Simulation summary

PBEsol predicts that a Ga-for-Ge substitution in scheelite HfGeO4 (1 in 4) has a net spin moment of the cell of 1 μB and a largest spin moment on one atom of 0.096 μB.
PBE predicts that Cl substituting for C (site 5 of 5) in Al4HfZrC5 (space group Cm) (1 in 15) has a substitution energy of -0.5 eV.